Computed values

- CoPtAuAgSn₄ [Cm, monoclinic]: HSE06 mean density of states in a window of roughly ±0.2 eV centred on E_F 0.369 states/eV per atom
- ZrCo₂In [Fm-3m, cubic]: LDA mean density of states in a window of roughly ±0.2 eV centred on E_F 0.855 states/eV per atom, ⟨v_F⟩ 2.473 10⁵ m/s, spin polarisation of the electronic states near the Fermi level 9.71 %, maximum site-projected spin moment 0.296 μ_B